DFT results

formula & symmetry & case & method & result \\
\hline
Cu4 Pt3 (11-20) & R3m & 4.0 Å thick & GGA-PBEsol & density of states within about 0.2 eV of the Fermi level 1.218 states/eV per atom \\
Ru5 V7 (010) & Cmmm & 12.6 Å thick & PET-MAD-S 1.6 (machine-learned potential) & surface energy 2.49 J/m² \\
Mg1 Ni4 Zn1 & F-43m & substitutional silver on the zinc site, sublattice concentration 1/4 & SCAN & density of states within about 0.4 eV of the Fermi level 0.900 states/eV per atom \\
Cd7 Mg1 O8 & P3m1 & substitutional zinc on the cadmium site (site 2 of 3), sublattice concentration 1/21 & HSE12s & calculated widest gap near the Fermi level 1.762 eV; calculated gap between filled and empty levels 1.762 eV \\
SrAuZn3 & I4mm & (100) surface, 8.5 Å film & HISS & density of states within about 0.2 eV of the Fermi level 0.453 states/eV per atom \\
Cs2In2As2O & C2/m & (010) surface, 10.8 Å film & HSE12 & calculated band gap 1.70 eV \\
Pt1 Se4 Te1 & P-1 & - & PET-OMat-S+D3(BJ) (machine-learned potential) & lowest optical phonon at the zone centre (negative if imaginary) 63.48 cm⁻¹ \\
TaWCr2 & Fm-3m & (110) surface, 6.4 Å film & HSE03+SOC & work function 4.87 eV \\